Simulation summary

The recoil ejection of NH from the surface of β-Si3N4(0001) with 6.0 Si-H and 6.0 NH per nm² (kick along the outward normal to the group NH as a whole, which has 2 N-Si bonds to the surface and whose N lies 1.22 Å below the highest atom, 1.50 nm² cell at 0 K, one trajectory after a recoil of 11.21 eV) was studied in r²SCAN molecular dynamics, where its spin magnetic moment within the atom-centered spheres of the NH at 4.62 fs into the trajectory equals 0.00 μ_B, its spin magnetic moment within the atom-centered spheres of the NH at 10.03 fs into the trajectory equals 0.00 μ_B, its spin magnetic moment within the atom-centered spheres of the NH at 16.78 fs into the trajectory equals 0.44 μ_B, its spin magnetic moment within the atom-centered spheres of the NH at 24.39 fs into the trajectory equals 0.50 μ_B, its spin magnetic moment within the atom-centered spheres of the NH at 35.98 fs into the trajectory equals 0.90 μ_B and its spin magnetic moment within the atom-centered spheres of the NH at 52.7 fs into the trajectory equals 1.04 μ_B.